Computed values

crystal; case; functional; remark; segregation energy from its most stable site in bulk Cu (negative if bound) (most stable site) [eV]
Ag at the Σ9 (111)/(-1-15)[1-10] asymmetric tilt grain boundary in fcc Cu; solute coverage of 1.0 nm⁻²; RPBE; "the same calculation in r2SCAN missed its lab check; a lower structure may exist"; -0.37